Simulation summary

Calculations on an O atom (neighbours Ga at 1.86 Å (which has 4 O), Zn at 1.95 Å (4 O), In at 2.19 Å (5 O); H at 1.76 Å; 1.76 Å from the defect) with the most spin in its sphere at an O vacancy holding two H (charge +1; as two H on metals; the missing O was bonded to 2 In, 1 Ga and 1 Zn; nearest metals Ga at 1.7 Å, Zn at 2.0 Å, In at 2.6 Å, In at 2.9 Å and Ga at 3.1 Å) in amorphous InGaZnO4 of low density (5.53 g/cm³) with HSE06 on r²SCAN geometries (remark: a learned potential made the glass; the structure isn't a minimum in HSE06; this form is never the stable one in HSE06) yield a ¹⁷O isotropic hyperfine coupling constant of -111 MHz, a ¹⁷O hyperfine tensor eigenvalue closest to zero of -61.0 MHz, a principal ¹⁷O hyperfine coupling constant of intermediate magnitude of -62.0 MHz and a principal value of A(¹⁷O) with the largest magnitude of -208 MHz.